| crystal | space group | method | result |
|---|---|---|---|
| SrNi2(AsO4)2·2H2O | C2/m, no. 12 | r2SCAN+U | band gap pressure coefficient 26.4 meV/GPa; calculated ∂Eg/∂(ln V) -2.66 eV; calculated direct band gap deformation potential ∂Eg,dir/∂ln V -2.66 eV; d ln M/d ln V -0.01; bulk modulus 101 GPa |
| Sr2NiHfO6 | Fm-3m, no. 225 | r2SCAN+U | band gap pressure coefficient 26.0 meV/GPa; calculated ∂Eg/∂(ln V) -4.69 eV; calculated direct band gap deformation potential ∂Eg,dir/∂ln V -4.70 eV; bulk modulus 180 GPa |
| Y4Bi2S9 | P-3c1, no. 165 | r2SCAN+rVV10 | band gap pressure coefficient -29.1 meV/GPa; calculated ∂Eg/∂(ln V) 2.12 eV; calculated direct band gap deformation potential ∂Eg,dir/∂ln V 1.80 eV; bulk modulus 72.9 GPa |
| LiTaSiO5 | C2/c, no. 15 | DFT-r2SCAN | band gap pressure coefficient 24.6 meV/GPa; calculated ∂Eg/∂(ln V) -3.44 eV; calculated direct band gap deformation potential ∂Eg,dir/∂ln V -3.44 eV; bulk modulus 140 GPa |